Simulation summary

crystal	symmetry	case	theory	remark	⁶⁹Ga quadrupole coupling constant [MHz]	net unpaired spin inside the atomic Voronoi polyhedron [electrons]
beta-Ga₂O₃	C2/m	O–O complex (Oᵢ–Oᵢ), charge +1, spin 1/2, about C1 symmetry, nucleus: Ga with 4 O at 1.79 to 2.03 Å, 2.41 Å from the atom with the most spin	PBEsol on HSE06 geometries	this charge is never the stable one	67.5	-0.001
GaN	-	Al–vacancy complex (AlGa–VGa), charge -2, spin 1/2, about C1 symmetry, nucleus: Ga with 4 N at 1.92 to 1.97 Å, 1.92 Å from the atom with the most spin	PBEsol on HSE06 geometries	-	13.4	-0.002
InGaZnO4	P2/m	Zn on In's site, Ga and Zn ordered in rows, charge +1, spin 1, on the In site with 6 O at a mean 2.19 Å, about Cs symmetry, nucleus: Ga with 5 O at 1.87 to 2.16 Å, 3.92 Å from the atom with the most spin	DD-PBE0 on HSE06 geometries	-	-7.99	-0.002